crystal	symmetry	case	functional	result
BaSn3O4	R3m	(11-20) surface	DFT (r2SCAN)	E<sub>surf</sub> 0.15 J m⁻²
Cd<sub>2</sub>Te<sub>3</sub>Zn	No. 9	temperature: 900, bands: hse06, carriers: holes, doping: 19	phonons at Γ and the response to a field (r2SCAN+rVV10)	ε<sub>static</sub> as supplied to AMSET 10.5; effective polar-mode energy E<sub>po</sub> 22 meV